First-principles data

Within DFT-r2SCAN, ZrTi2Ni6 [#2] is found to have an interband ε2 (3 eV) of 25 and an interband ε2 (5 eV) of 10.
La3GeSi [#59] was studied in DFT-r2SCAN, where its bulk modulus equals 49 GPa.
Zr6RhAs2 [P-62m] was studied in DFT-r2SCAN, where its permittivity at 633 nm (ε1) equals -1.1 and its permittivity at 633 nm (ε2) equals 21.
Within DFT-r2SCAN, Zr4GaSb [P4/mcc] is found to have a quadrupole coupling size (Ga) of 29.7 MHz, a highest NQR line (Ga) of 14.9 MHz, a field gradient Vzz (Sb) of 26.6 ×10²¹ V/m², a field gradient's asymmetry (Sb) of 0.00, a quadrupole coupling size (Sb) of 349 MHz and a highest NQR line (Sb) of 105 MHz.